r2SCAN predicts that La2NbCrGe6 (space group P-3m1) (remark: doubtful: it includes the strain energy of another functional's geometry) has an enthalpy of mixing ΔH_mix from the P63/mmc end members LaCrGe3 and LaNbGe3 of 45.46 meV/atom. PBE predicts that MoSiC2 (space group R3m) has a lowest q = 0 optical phonon frequency ν_opt (minus sign if imaginary) of 140.0 cm-1. PBE gives Zr3Ta2C5 (space group R-3m) a lowest q = 0 optical phonon frequency ν_opt (minus sign if imaginary) of 81.53 cm-1. PBEsol predicts that the neutral S self-interstitial in ordered MnS0.5Se0.5 (space group R-3m) (28-atom cell) has a net spin magnetic moment per cell of 0.000 μB and a highest spin magnetic moment among all atomic sites of 3.825 μB. PBEsol predicts that a (110) slab of zircon-type yttrium vanadate (10.0 Å film) has an ionization energy of 7.56 eV. r2SCAN predicts that a Zn atom occupying a Li lattice site (site 1 of 2) in Li2TaNbO6 (space group R3) (1 in 8) has a substitution energy of 3.16 eV. LDA+U gives a (10-11) slab of titanium(IV) oxide (space group P3121) (3.9 Å film) an electron affinity χ of 4.58 eV. In the lab, TiO2 (phase not stated) shows an electron affinity of 4.1 eV (from conduction band minimum versus vacuum). PBEsol predicts that Pt2Cd3InZn2 (space group I4mm) has a DOS near EF (about ±0.4 eV) of 0.297 states/eV per atom and an enthalpy of mixing ΔH_mix from the P4/mmm end members PtCd2Zn and PtIn2Zn of -30.96 meV/atom. PBE0@PBE predicts that a (11-20) slab of NaHFCl (space group R3m) (4.1 Å film) has an ionization energy of 8.95 eV. PBE predicts that a (100) slab of BiCuSeO (space group P4/nmm) (4.0 Å film) has an ionization energy of 3.91 eV. PBE gives Hf2SiGe3N8 (space group Cm) (remark: doubtful: it includes the strain energy of another functional's geometry) an enthalpy of mixing ΔH_mix from the R3m end members HfGe2N4 and HfSi2N4 of -0.512 meV/atom. PBE+D3(BJ) predicts that β-MgCl2 (space group P-3m1) has an arithmetic mean of the Voigt and Reuss shear moduli of 12.72 GPa, a polycrystalline Young's modulus (Hill) of 31.96 GPa, an elastic stiffness c11 of 72.89 GPa, an elastic stiffness c12 of 18.47 GPa, an elastic stiffness c13 of 6.77 GPa and an elastic stiffness c33 of 22.26 GPa.